According to transition-state theory on rev-vdW-DF2//r2SCAN+rVV10, tricarbonyl(trimethylenemethane)ruthenium adsorbed on a full inhibitor layer of HCOOH (bound by HCOOH + OH* → CHO2* + H2O; 4.1 per nm²), less one molecule per cell, on OH-terminated amorphous SiO₂ (4.1 OH nm⁻²) (surface cell area 1.45 nm², p = 10 Pa) (remark: not checked against measurements; one patch of a glass that a learned potential made; the slab has a lower form; with estimated vibrations) has a log10 of the equilibrium site occupancy (fraction of sites) by the intact molecule at 250 °C, neglecting reactions of -10.0.
According to transition-state theory on optB88-vdW//r2SCAN+rVV10, (cyclopentadienyl)tris(dimethylamido)hafnium adsorbed on a full inhibitor layer of ethanethiol (bound by EtSH → C2H5S* + ½ H2; 6.3 per nm²) on bare Ru(0001) slab (surface cell area 1.57 nm², p = 10 Pa) (remark: not checked against measurements; with estimated vibrations) has a log10 of the equilibrium site occupancy (fraction of sites) by the intact molecule at 250 °C, neglecting reactions of -8.4.
At the transition-state theory on HSE06-D3(BJ)//r2SCAN+rVV10 level, tricarbonyl(trimethylenemethane)ruthenium adsorbed on a full inhibitor layer of benzotriazole (bound by benzotriazole + NH2* → C6H4N3* + NH3; 3.4 per nm²) on amorphous Si₃N₄ with 4.3 NH₂ and 4.3 NH per 100 Å² of surface (surface cell area 1.16 nm², p = 10 Pa) (remark: not checked against measurements; one patch of a glass that a learned potential made; the slab has a lower form; with estimated vibrations) shows a log10 of the equilibrium site occupancy (fraction of sites) by the intact molecule at 250 °C, neglecting reactions of -8.4.
At the transition-state theory on rev-vdW-DF2//r2SCAN+rVV10 level, MoOCl4 adsorbed on a full inhibitor layer of ethanol (bound by EtOH → C2H5O* + ½ H2; 6.7 per nm²) on bare W(110) (1.48 nm² cell, gas at 10 Pa) (remark: not checked against measurements; each molecule is taken to wait as the bound ion; the adsorbed precursor is ionized, so this holds only at about one per cell; with estimated vibrations) shows a log10 of the equilibrium site occupancy (fraction of sites) by the intact molecule at 400 °C, neglecting reactions of -0.1.
According to transition-state theory on rev-vdW-DF2//r2SCAN+rVV10, bis(ethylcyclopentadienyl)ruthenium adsorbed on a full inhibitor layer of methanethiol (bound by MeSH → CH3S* + ½ H2; 6.2 per nm²) on clean (100) surface of TiN (surface cell area 1.78 nm², p = 10 Pa) (remark: not checked against measurements; with estimated vibrations) has a log10 of the equilibrium site occupancy (fraction of sites) by the intact molecule at 250 °C, neglecting reactions of -8.7.